Within optPBE-vdW, Ir$_{2}$Co$_{4}$AlGa$_{5}$ (I4/mmm, tetragonal) is found to have a magnetic moment of 0.09 μ_B/atom.